- CoCl$_3$ (cobalt chloride) in C2/m, No. 12, $\mathrm{Sn_{Co}}$ defect, 1 of 8 replaced: r2SCAN+rVV10 (remark: doubtful: the cells may be in different spin or electronic states, so their differences needn't come from the stated change) ΔE$_{sub}$ 1.3 eV
- Heusler GaRu$_2$V, $\mathrm{Fe_{Ru}}$ defect, 1 of 16 replaced: GGA-PBEsol mean density of states in a window of roughly ±0.4 eV centred on E$_F$ 0.328 states/eV per atom
- Zr$_2$Ni$_2$GaSb (zirconium nickel gallium antimonide) in I-42d, No. 122, (110) surface plane, slab thickness = 6.3 Å: GGA-PBEsol calculated VBM–CBM gap 0.0 eV
- VMoC (vanadium molybdenum carbide) in Pca2$_1$, No. 29, $\mathrm{S_{C}}$ defect, 1 of 8 replaced: v2-sregTM mean density of states in a window of roughly ±0.4 eV centred on E$_F$ 0.619 states/eV per atom
- Y$_2$Pd$_3$ZnSi$_4$ (yttrium palladium zinc silicide) in P-4m2, No. 115, $\mathrm{Fe_{Pd}}$ defect (5-fold site), 1 of 12 replaced: PET-OMat-S (machine-learned potential) ΔE$_{sub}$ 0.3 eV
- PbSe (lead selenide) in P6$_3$/mmc, No. 194, (11-20) surface plane, slab thickness = 8.4 Å: r2SCAN meta-GGA mean distance to the closest neighbouring atom 2.878 angstrom, distance between the top and bottom atomic planes of the slab 6.314 angstrom, minimum interatomic distance 2.866 angstrom
- wolframite-type TaScO$_4$, $\mathrm{Mo_{Ta}}$ defect, 1 of 4 replaced: GGA-PBEsol net μ$_{spin}$ per cell 1 μB
- (11-20) Ga$_3$N$_2$P surface in P3m1, No. 156, slab thickness = 8.5 Å: HSE12 IP 5.4 eV
- CuIrS$_2$ (copper iridium sulfide), (11-20) slab, approximately 14 Å thick, indexed in the ordered unit cell, with Rh on the outermost Ir sites: GGA-PBEsol mean distance to the closest neighbouring atom 2.175 angstrom, vertical height h between the lowest and highest atoms 12.28 angstrom, first-neighbor distance from a substitutional site to the film's host atoms 2.238 angstrom
- ZrTi$_2$Sn$_2$S$_{10}$ (zirconium titanium tin sulfide) in P3m1, No. 156: PBEsol+DMFT max. long-lived d moment (PM state) 0.040 μB, largest instantaneous d-electron local moment 1.422 μB
- HfPtTe$_4$ (hafnium platinum telluride) in P-3m1, No. 164, $\mathrm{V_{Pt}}^{0}$ defect, 24-atom supercell, referenced to the pure elements: r2SCAN+rVV10 E$_f$ 2.9 eV
- HfTiCu in P4/nmm, (110) surface, 8.6 Å film: HISS calculated VBM–CBM gap 0.0 eV
- (0001) intermetallic Fe$_3$Ni surface in R-3m, No. 166, slab thickness = 6.5 Å: HISS (remark: doubtful: it includes the strain energy of another functional's geometry) surface energy per unit area 1.9 J m⁻²
- orthorhombic CaTiO3 in Pnma: r2SCAN+rVV10 calculated maximum bandgap in the neighbourhood of the Fermi energy 2.822 eV, calculated E$_{gap}$ (HOMO-LUMO) 2.822 eV [experimental value: band gap 3.5 eV (powder)]
- Ta$_6$C$_3$N in R3, No. 146, $\mathrm{B_{C}}$ defect (site 3 of 3), 1 of 12 replaced: rev-vdW-DF2 (remark: doubtful: it includes the strain energy of another functional's geometry) ΔE$_{sub}$ 0.5 eV
- Al8Si in I4/mmm: GGA-PBEsol cell volume per atom 16 Å³ per atom